Simulation summary

When HgNa2O2 (I4/mmm, no. 139) is calculated with HSE06@PBE, the theoretical minimum direct energy gap is 3.196 eV.